[r2SCAN+rVV10 shifted to the HSE06 gap] Ag4SCl2 (space group P2_1/m, #11): refractive index at 589 nm nearly normal to the ab plane = 2.54, refractive index for 589 nm light polarised parallel to the b-axis = 2.58, refractive index at 589 nm for light polarized at 9° to a = 2.93
[r2SCAN shifted to the HSE06 gap] CaTiF6 (space group R-3, #148): direct absorption onset at α = 1 μm⁻¹ = 7.27 eV, calculated energy difference ΔE (absorption onset minus band gap) = 0.08 eV, direct absorption onset at α = 10 μm⁻¹ = 7.59 eV, direct absorption coefficient at 589 nm = 0.00 per μm, limiting efficiency of a 0.5-micrometre-thick solar cell based on the direct absorption spectrum = 0.0 %
[r2SCAN] Sc2RuGeSi (space group C2/m, #12): number of 3d electrons per scandium atom in filled states = 1.8, Sc 3d-band center vs. EF (occupied states) = -2.05 eV, number of 4d electrons per ruthenium atom in filled states = 7.5, Ru 4d-band center vs. EF (occupied states) = -2.68 eV, number of 4s electrons per germanium atom in filled states = 1.4, Ge 4s-band center vs. EF (occupied states) = -8.98 eV
[r2SCAN+rVV10] NaLaS2 (space group R-3m, #166): number of 5d electrons per lanthanum atom in filled states = 1.8, number of 4f electrons per lanthanum atom in filled states = 0.2, VBM-referenced center of mass of the occupied La 4f partial DOS = -0.66 eV, number of 3p electrons per sulfur atom in filled states = 4.9, VBM-referenced center of mass of the occupied S 3p partial DOS = -1.10 eV